formula	space group	case	functional	remark	result
Hf4Zr2GaBi2	Amm2	-	DFT (LDA)	-	formation enthalpy -0.41 eV atom⁻¹
Sc$_{2}$Yb$_{2}$O	P4/mmm	under an applied pressure of 8 GPa	DFT-r2SCAN	4f levels left out	theoretical band-gap energy 0.00 eV
Zr6Sn3N2	C2/m	-	DFT-r2SCAN	-	volume per atom 19.4 Å3/atom
Pb$_{4}$Ni$_{3}$Pt$_{2}$	P3m1	(0001) in-plane biaxial strain of -2.25%	r²SCAN+SOC	-	theoretical band-gap energy 0.00 eV